Calculated properties

crystal, system, theory, remark, result
amorphous SiO2 on amorphous InGaZnO4 (model 2), "O vacancy with added Cl (charge +1; 0.4 Å into the amorphous SiO2 from the interface; nearest its centre are Cl at 0.0 Å, Si at 2.1 Å and In at 2.6 Å) in a stack", PBEsol on HSE06 geometries, atoms' shifts narrowly missed their lab check; one small model of the interface; includes a wider rearrangement of the stack, "initial-state Si 2p binding-energy shift caused by the defect (one atom 2.1 Å from the defect's centre) 0.87 eV; initial-state In 3d binding-energy shift caused by the defect (one atom 2.6 Å from the defect's centre) 0.66 eV; initial-state O 1s binding-energy shift caused by the defect (one atom 2.9 Å from the defect's centre, the lower in value of 2 sorts there) -0.91 eV; initial-state O 1s binding-energy shift caused by the defect (one atom 2.9 Å from the defect's centre, the higher in value of 2 sorts there) 0.37 eV; initial-state O 1s binding-energy shift caused by the defect (one atom 3.0 Å from the defect's centre, the lower in value of 2 sorts there) 0.56 eV; initial-state O 1s binding-energy shift caused by the defect (one atom 3.0 Å from the defect's centre, the higher in value of 2 sorts there) 0.79 eV"
Nb in place of one Ir atom in the top plane of the stepped Ir(211) surface, -, BEEF-vdW on rescaled rev-vdW-DF2 geometries, the same calculation in rev-vdW-DF2 missed its lab check on pure metals, "substitution energy (Nb taken from solid Nb, Ir returned to solid Ir) -1.58 eV; segregation energy (from the like site 4.6 Å deep, negative if this site is favored) 0.23 eV"
all-amorphous HfO2-on-In3GaZn2O8 stack, In atom (bonded to 5 O at 2.00 to 2.28 Å; 3.6 Å from the defect's centre; 2.9 Å into the amorphous In3GaZn2O8 from the interface) at N on O's site with added H (charge +5; spin moment 1 μB; 1.8 Å into the amorphous In3GaZn2O8 from the interface) in a stack, HSE06 hybrid DFT, one small model of the interface; includes a wider rearrangement of the stack; atoms move off their sites, intrinsic-atomic-orbital (IAO) charge of In (ground state) 1.16 e
ligand-exchange pathway from Hf(CH3)F3 + Al(CH3)3 to Hf(CH3)2F2 + Al(CH3)2F in the gas phase, -, ωB97M-V//ωB97X-D3(BJ), not checked against measurements, reaction enthalpy at 298 K 24.3 kJ/mol; Gibbs energy of reaction at 100 °C and 1 bar 17.1 kJ/mol; Gibbs energy of reaction at 200 °C and 1 bar 15.4 kJ/mol; Gibbs energy of reaction at 300 °C and 1 bar 13.7 kJ/mol; Gibbs energy of reaction at 400 °C and 1 bar 11.9 kJ/mol
the reaction C2H6* → 2 CH3* on Al/Cu-terminated η2-CuAl(001) (axes b < c < a), -, optB88-vdW//rev-vdW-DF2, the same calculation in rev-vdW-DF2 missed its lab check, activation barrier from the adsorbed reactant 2.25 eV; energy of the transition state relative to the gas-phase reactant 1.97 eV
"thermal ALD of TiSi2 on Si-terminated C49-TiSi2(021) (axes a < c < b) from Ti(CH3)Cl3, then Si2Cl6, then H2", "doses: 10 Pa for 2 s then 100 Pa for 10 s then 100 Pa for 10 s, with 5 s purges", a mean-field microkinetic model on optB88-vdW//rev-vdW-DF2 (worse than guessing on published processes), "this model missed its lab check; the model has no sink for the precursor's carbon, so any that stays limits growth; no growth of TiSi2, with solid C favoured; that may be false, as this functional puts deposition too far uphill", net Si growth per cycle (200 °C) 0.00 atoms/nm²; net Ti growth per cycle (200 °C) 0.00 atoms/nm²; net Si growth per cycle (300 °C) 0.00 atoms/nm²; net Ti growth per cycle (300 °C) 0.00 atoms/nm²; net Si growth per cycle (400 °C) 0.00 atoms/nm²; net Ti growth per cycle (400 °C) 0.00 atoms/nm²
amorphous Ga-Zn-O with Ga:Zn = 2:1, "O atom (neighbours Ga at 1.85 Å (which has 4 O), Ga at 1.92 Å (4 O), Ga at 1.96 Å (5 O); 2.21 Å from the defect) at an O vacancy (charge +2; the missing O was bonded to 3 Ga; nearest metals Ga at 2.0 Å, Ga at 2.2 Å, Ga at 2.4 Å, Zn at 3.1 Å and Ga at 3.1 Å), 1 eV broadening applied, energy calibrant: measured ZnO peak", r2SCAN with a full core hole, not checked against measurements; a learned potential made the glass, peak cross-section of the O K-edge absorption (1st of 3 peaks) 1.48 Mb; peak cross-section of the O K-edge absorption (2nd of 3 peaks) 0.67 Mb; peak cross-section of the O K-edge absorption (3rd of 3 peaks) 0.41 Mb
wurtzite GaN, "F interstitial defect paired with a Sc-for-Ga substitution (F_i–Sc_Ga), charge 0, spin 1/2, about Cs symmetry, nucleus: F with 1 Sc at 1.94 Å and 1 N at 2.17 Å, part of the defect, 2.17 Å from the atom with the most spin", HSE06 hybrid DFT, this charge is never the stable one; in a test radical the isotropic part was over 25% off the all-electron value, principal ¹⁹F hyperfine value (smallest in size) 170 MHz; principal ¹⁹F hyperfine value (middle in size) 171 MHz; principal ¹⁹F hyperfine value (largest in size) 610 MHz; core-polarization part of the isotropic ¹⁹F hyperfine coupling -98.1 MHz